Simulation summary

When GaBNP (P-6m2, No. 187) (under biaxial strain of -2.4% in the (0001) plane) is calculated with HSE06@PBE, the theoretical direct band gap is 0.762 eV. When Ag6Al5GaO12 (P-31m) is calculated with DFT (PBEsol), the mean atomic volume is 11.1 Å3/atom. When L12 Fe3Pd (Pm-3m) (spins alternating (111) planes) is calculated with DFT (PBEsol), the magnetic moment is 0.00 μ_B/atom. We ran PET-OMat-S (machine-learned potential) on TiAl (R-3m, No. 166) and found that its mean atomic volume is 16.6 Å3/atom. We ran SCAN on a 2D sheet of NbOBrI (both in-plane lattice constants changed by +3%) and found that its conduction band minimum below the vacuum level is 4.15 eV. We ran DFT (PBEsol) on Cd2Zn3S3Te2 (R3m, No. 160) (under biaxial strain of +1% in the (11-20) plane) and found that its unit-cell edge length c is 51.60 Å, its mass per unit volume is 5.127 g cm⁻³, its nearest-neighbor distance averaged over all atoms is 2.443 Å, its shortest Cd–neighbor distance in the first coordination shell is 2.507 Å, its longest Cd bond length in the first coordination shell is 2.809 Å and its strain perpendicular to the (11-20) plane is -0.984 %. We ran MACE-MPA-0 (machine-learned potential) on Ba2TiTaO6 (P4/mmm, No. 123) (remark: without LO-TO splitting) and found that its top zone-centre optical mode is 485 1/cm. We ran PET-MAD-S 1.6+D3(BJ) (machine-learned potential) on Mg6ZnO7 (R-3m, No. 166) (under biaxial strain of +1.2% in the (0001) plane) and found that its mean atomic volume is 9.4 Å3/atom. When PdCo3GeSi (Pmma, No. 51) is calculated with DFT (PBEsol) (remark: doubtful: it includes the strain energy of another functional's geometry), the formation energy is -0.29 eV/atom. When Hg2SSe (P63mc) is calculated with LAK (remark: doubtful: it includes the strain energy of another functional's geometry), the formation energy is -0.03 eV/atom. When TaV2MoO6 (R3, No. 146) (-0.5% [0001] uniaxial strain) is calculated with DFT (PBEsol), the magnetic moment is 0.32 μ_B/atom. When CuCoV2O7 (C2, No. 5) is calculated with r2SCAN meta-GGA, the largest on-site spin moment is 2.650 μB. We ran r2SCAN meta-GGA on Sc2InAlO6 (R3, No. 146) (under biaxial strain of -1% in the (0001) plane) and found that its strain perpendicular to the (0001) plane is 0.858 %. When PbMgSe2 (Cm, No. 8) is calculated with r2SCAN+rVV10, the harmonic mean of the directional hole effective masses is 0.183 mₑ. When Pb3ZrTi2O9 (Cmmm) (at 7.5 GPa) is calculated with DFT (PBEsol), the harmonic mean of the directional hole effective masses is 0.429 mₑ. When GaN (R-3m, No. 166) is calculated with DFT (PBEsol), the G_VRH is 93.84 GPa, the Hill-averaged Young's modulus is 233.1 GPa, the elastic stiffness constant C11 is 306.4 GPa, the elastic stiffness constant C12 is 89.59 GPa and the elastic stiffness constant C13 is 35.85 GPa. As measured, GaN (P63mc) has a Young's modulus of 290 GPa. As measured, GaN (wurtzite, P63mc) has a shear modulus of 121 GPa (single crystal, indentation). When Fe4Co (R-3m, No. 166) (under biaxial strain of -1.2% in the (0001) plane) is calculated with DFT (PBEsol) (remark: doubtful), the strain perpendicular to the (0001) plane is 0.528 %. We ran DFT (PBE) on Na3BrI2 (P-3m1) (+3% biaxial strain in the (0001) plane) and found that its strain energy is 4.192 meV/atom and its average in-plane normal stress (+ tensile, − compressive) is 0.795 GPa. We ran DFT-LDA on CsBa2PI2 (P-6m2, No. 187) (applied [0001]–[11-20] shear of +3.38%) (remark: without LO-TO splitting) and found that its top zone-centre optical mode is 229 1/cm. When Gd2Mo3Si4 (P21/c) is calculated with PBE+U, the a-axis lattice constant is 6.901 Å, the b is 6.958 Å, the unit-cell edge length c is 6.802 Å and the lattice parameter β (conventional cell) is 109.0 deg. We ran DFT (PBEsol) on LiCdF3 (Pm-3m, No. 221) and found that its formation energy is -2.10 eV/atom. We ran B3LYP on Al2NP (P3m1, No. 156) and found that its theoretical Eg is 0.94 eV. We ran DFT (PBE) on KTaO3 (Pm-3m, No. 221) (under biaxial strain of -2% in the (001) plane) and found that its conduction-band effective mass is 0.40 mₑ. In the lab, unstrained KTaO3 (perovskite, Pm-3m) shows an electron mass of 0.8 m_e (density-of-states, Seebeck coefficient). We ran MACE-MPA-0 (machine-learned potential) on In2ZnSnO4 (P-3m1, No. 164) (remark: doubtful: it relaxed to a cell whose proportions differ from the given one's by over 8%) and found that its formation energy is -1.21 eV/atom.